ZrSi2 (Cmcm), (001) surface, 9.1 Å film; DFT (PBE); work function: 4.3 eV; vs experiment: ZrSi2 (Cmcm): work function 3.9 eV (approximate mid-value of reported values)
tetragonal Ag3 Ni1 (#123), (110) surface, film thickness 6.0 Å; DFT (PBE); work function: 4.5 eV
Cl1 Y1, 2D sheet; SCAN; work function: 4.7 eV
In1 Sn1, (010)-oriented slab, t_film ≈ 10 Å, surface ∥ parent {110}_cubic; PBE+D3; work function: 3.9 eV
orthorhombic Mn1 Si2 W1 (#38), (010) surface, film thickness 7.5 Å; DFT (PBEsol) (remark: doubtful); work function: 4.7 eV
FeNiGe2 (Pmn21), (010) surface, 10.9 Å film; DFT (PBEsol) (remark: doubtful); work function: 4.9 eV
TiW (Cmmm), (010) surface, 13.7 Å film; PBE+rVV10L; work function: 4.7 eV
orthorhombic NiGe (#62), (010) surface, film thickness 5.1 Å; optB88-vdW; work function: 4.5 eV
fct PtFe, (110) surface, film thickness 3.8 Å; AM05; work function: 4.9 eV
rhombohedral Co1 Ni1 Pt2 Si2 (#160), (11-20) surface, film thickness 7.7 Å; DFT (PBEsol); work function: 5.0 eV
CoNiAs2 (P-3m1), (11-20) surface, 3.6 Å film; optB86b-vdW; work function: 4.9 eV
orthorhombic ordered NbW0.5Mo0.5 (#65), (010) surface, film thickness 4.5 Å; r2SCAN meta-GGA; work function: 4.6 eV